RaPa2N4 (Fd-3m) was studied in r²SCAN, where its conduction-band effective mass equals 1.80 mₑ.